First-principles data

Mg8RhGe2 (C2/m) by r²SCAN => PDOS(E_F) of rhodium 4d orbitals per eV per atom of Rh 0.23, PDOS(E_F) of germanium 4s orbitals per eV per atom of Ge 0.018, PDOS(E_F) of germanium 4p orbitals per eV per atom of Ge 0.35
TiPd4Al3 (R-3m) by r²SCAN => PDOS(E_F) of titanium 3d orbitals per eV per atom of Ti 1.57, PDOS(E_F) of palladium 4d orbitals per eV per atom of Pd 0.24, PDOS(E_F) of aluminum 3p orbitals per eV per atom of Al 0.30
YScB4 (P6/mmm) by r²SCAN => PDOS(E_F) of yttrium 4d orbitals per eV per atom of Y 0.60, PDOS(E_F) of scandium 3d orbitals per eV per atom of Sc 0.52, PDOS(E_F) of boron 2p orbitals per eV per atom of B 0.13
CaScIn4O8 (R3m) by r²SCAN => PDOS(E_F) of calcium 3d orbitals per eV per atom of Ca 0.028, PDOS(E_F) of scandium 3d orbitals per eV per atom of Sc 0.052, PDOS(E_F) of indium 5s orbitals per eV per atom of In 0.17, PDOS(E_F) of indium 5p orbitals per eV per atom of In 0.056, PDOS(E_F) of oxygen 2p orbitals per eV per atom of O 0.064
ScW (P4/nmm) by r²SCAN => PDOS(E_F) of scandium 3d orbitals per eV per atom of Sc 0.51, PDOS(E_F) of tungsten 5d orbitals per eV per atom of W 0.67
Co5Cr3O16 (Cm) by r²SCAN+U => PDOS(E_F) of cobalt 3d orbitals per eV per atom of Co 0.098, PDOS(E_F) of chromium 3d orbitals per eV per atom of Cr 0.35, PDOS(E_F) of oxygen 2p orbitals per eV per atom of O 0.11
Ti3Pd12Ag (P4/mmm) by r²SCAN => PDOS(E_F) of titanium 3d orbitals per eV per atom of Ti 0.41, PDOS(E_F) of palladium 4d orbitals per eV per atom of Pd 0.35, PDOS(E_F) of silver 4d orbitals per eV per atom of Ag 0.11
Cu2NiGeTe4 (I-42m) by r²SCAN+rVV10 => PDOS(E_F) of copper 3d orbitals per eV per atom of Cu 0.23, PDOS(E_F) of nickel 3d orbitals per eV per atom of Ni 1.52, PDOS(E_F) of germanium 4s orbitals per eV per atom of Ge 0.052, PDOS(E_F) of germanium 4p orbitals per eV per atom of Ge 0.14, PDOS(E_F) of tellurium 5s orbitals per eV per atom of Te 0.018, PDOS(E_F) of tellurium 5p orbitals per eV per atom of Te 0.51
Hf2TiGa (P4/mmm) by r²SCAN => PDOS(E_F) of hafnium 5d orbitals per eV per atom of Hf 0.74, PDOS(E_F) of titanium 3d orbitals per eV per atom of Ti 0.97, PDOS(E_F) of gallium 4s orbitals per eV per atom of Ga 0.018, PDOS(E_F) of gallium 4p orbitals per eV per atom of Ga 0.23
Pd8Ga2As (C2/m) by r²SCAN => PDOS(E_F) of palladium 4d orbitals per eV per atom of Pd 0.23, PDOS(E_F) of gallium 4s orbitals per eV per atom of Ga 0.053, PDOS(E_F) of gallium 4p orbitals per eV per atom of Ga 0.31, PDOS(E_F) of arsenic 4s orbitals per eV per atom of As 0.055, PDOS(E_F) of arsenic 4p orbitals per eV per atom of As 0.39
Pd3Cu2Zn (P4/mmm) by r²SCAN => PDOS(E_F) of palladium 4d orbitals per eV per atom of Pd 0.13, PDOS(E_F) of copper 3d orbitals per eV per atom of Cu 0.14, PDOS(E_F) of zinc 3d orbitals per eV per atom of Zn 0.005
ScFe4Sb12 (Im-3) by r²SCAN => PDOS(E_F) of scandium 3d orbitals per eV per atom of Sc 0.78, PDOS(E_F) of iron 3d orbitals per eV per atom of Fe 0.40, PDOS(E_F) of antimony 5s orbitals per eV per atom of Sb 0.021, PDOS(E_F) of antimony 5p orbitals per eV per atom of Sb 0.13
Sc6Ni2As (Immm) by r²SCAN => PDOS(E_F) of scandium 3d orbitals per eV per atom of Sc 0.83, PDOS(E_F) of nickel 3d orbitals per eV per atom of Ni 0.42, PDOS(E_F) of arsenic 4s orbitals per eV per atom of As 0.033, PDOS(E_F) of arsenic 4p orbitals per eV per atom of As 0.22
YScMg2Pd4 (R-3m) by r²SCAN => PDOS(E_F) of yttrium 4d orbitals per eV per atom of Y 0.85, PDOS(E_F) of scandium 3d orbitals per eV per atom of Sc 0.87, PDOS(E_F) of palladium 4d orbitals per eV per atom of Pd 0.16
Ti5Ge3 (I4/mcm) by r²SCAN => PDOS(E_F) of titanium 3d orbitals per eV per atom of Ti 0.99, PDOS(E_F) of germanium 4s orbitals per eV per atom of Ge 0.008, PDOS(E_F) of germanium 4p orbitals per eV per atom of Ge 0.12
VCr2Si6 (C222) by r²SCAN => PDOS(E_F) of vanadium 3d orbitals per eV per atom of V 0.60, PDOS(E_F) of chromium 3d orbitals per eV per atom of Cr 0.62, PDOS(E_F) of silicon 3p orbitals per eV per atom of Si 0.037